DFT (r2SCAN) gives orthorhombic calcium tantalum oxynitride (space group Pmc21, no. 26) a formation energy of -2.67 eV per atom.